First-principles data

Compound & Space group & Case & Method & Remark & Lowest optical phonon frequency at Γ (imaginary shown as negative) [cm-1] \\
\hline
rhombohedral ordered Cd$_{0.5}$Zn$_{0.5}$Te & R3m & (0001) biaxial strain, ε = -1.5% & MACE-MPA-0 (machine-learned potential) & - & 31.66 \\
trigonal Sc$_2$InN$_3$ & P-3m1 & - & DFT-PBE & - & 112.7 \\
orthorhombic InGa$_3$As$_3$Sb & Amm2 & +4.5% shear, axes [010] and [100] & SevenNet-0 (machine-learned potential) & - & 49.42 \\
tetragonal KCuF$_2$ & P4/mmm & - & optB88-vdW & doubtful & -224.3 \\
trigonal Zn$_6$Te$_5$Se & P31m & - & Stillinger-Weber (force field) & - & 63.20 \\
trigonal CdHgSTe & P3m1 & (0001)-plane biaxial strain: +1.6%, cell clamped out of plane & Stillinger-Weber (force field) & - & 55.28 \\
cubic ordered Mg$_{0.75}$Zn$_{0.25}$O & Pm-3m & +1.2% shear, axes [001] and [110] & rigid-ion Morse (force field) & - & 186.6 \\
trigonal MgCdZnO$_3$ & P3m1 & uniaxial strain ∥ [0001]: +3% & PET-OMAD-S (machine-learned potential) & - & 61.17 \\
trigonal ordered ZnSe$_{0.5}$Te$_{0.5}$ & P3m1 & (11-20)-plane biaxial strain: +1.5%, cell clamped out of plane & DFT (LDA) & - & 46.06 \\
monoclinic CoMn$_3$Te$_4$ & C2/m & - & MACE-MPA-0 (machine-learned potential) & - & 47.00 \\
tetragonal NiAg & P4/mmm & - & EAM (force field) & - & 148.1 \\
monoclinic ZrTa$_3$Si$_4$ & Pm & - & PET-OMAD-S (machine-learned potential) & - & 115.3 \\